Computed values

InHgSb (C2/m, #12), lattice fixed to that of HgBiSb / DFT (PBEsol) / electronic DOS in a window of about ±0.2 eV centered on the Fermi energy 0.534 states/eV per atom
Au3Sn (Fm-3m) / hybrid DFT (HSE06) / electronic DOS in a window of about ±0.2 eV centered on the Fermi energy 0.195 states/eV per atom / average Fermi velocity 12.14 10⁵ m/s
HfZr7 (Immm), +2.4% biaxial strain in the (100) plane, other dimensions held / DFT (r2SCAN) / electronic DOS in a window of about ±0.2 eV centered on the Fermi energy 0.996 states/eV per atom / E(ε) − E(0) 18.75 meV/atom / average in-plane normal stress (+ tensile, − compressive) 5.252 GPa
Ti2WS6 (P-6m2, #187) / r2SCAN+D3(BJ) / electronic DOS in a window of about ±0.2 eV centered on the Fermi energy 0.284 states/eV per atom
GaCo2U2 (P4/mbm, #127) / rMS-RPBEl (remark: doubtful) / electronic DOS in a window of about ±0.2 eV centered on the Fermi energy 1.397 states/eV per atom
Ag2YbLiSb2 (P-3m1, #164) / DFT (r2SCAN) (remark: doubtful: the average over energy may be far from the value at the Fermi level itself, and can even change the other way) / electronic DOS in a window of about ±0.2 eV centered on the Fermi energy 1.103 states/eV per atom
LiNi5P (P4/mmm, #123), uniaxial strain ε = +4.5% along [110] / r2SCAN+rVV10 / electronic DOS in a window of about ±0.2 eV centered on the Fermi energy 0.841 states/eV per atom / electron spin polarization in an energy window around EF -55.89 % / largest on-site spin moment 0.481 μ_B / E(ε) − E(0) 11.36 meV/atom / uniaxial stress (tension positive) 6.715 GPa
Ag4Cu (Immm, #71) / DFT (r2SCAN) / electronic DOS in a window of about ±0.2 eV centered on the Fermi energy 0.246 states/eV per atom / VRH shear modulus G 24.53 GPa / Young's modulus (Voigt–Reuss–Hill average) 68.54 GPa / Poisson's ratio (Hill) 0.397 / polycrystalline longitudinal sound velocity 3.758 km/s / speed of sound (shear waves, polycrystal) 1.554 km/s